DFT results

At the HSEsol level, Ca7Ag16MgTe16 [No. 164] shows an E_form of -0.8 eV/atom.
At the r2SCAN0 level, Ga7Ru(BF4)8 [No. 1] shows an E_form of -2.7 eV/atom.
At the DFT-r2SCAN level, ScAlSi [No. 63] shows an E_form of -0.6 eV/atom.
According to DFT-r2SCAN, Eu3(BO3)2 [C2/c] has an E_form of -3.0 eV/atom.
At the DFT-HSE06 level, KAgP2O6 [P21/c] shows an E_form of -2.0 eV/atom.
At the DFT-r2SCAN level, Al3Hf16N12Br [No. 194] (spin-restricted) shows an E_form of -1.5 eV/atom.
At the DFT-r2SCAN level, KGdW2O8 [No. 15] shows an E_form of -2.8 eV/atom.
According to DFT-r2SCAN, LuTa3O9 [No. 11] has an E_form of -3.3 eV/atom.
According to r2SCAN+U, ScWO4 [Cmmm] has an E_form of -2.9 eV/atom.
At the r2SCAN+rVV10 level, Ba2RhCu [No. 194] shows an E_form of -0.2 eV/atom.
At the DFT-r2SCAN level, Ca3Pd2Ga9 [No. 71] shows an E_form of -0.6 eV/atom.
According to r2SCAN0, MgSnF6 [No. 225] has an E_form of -3.2 eV/atom.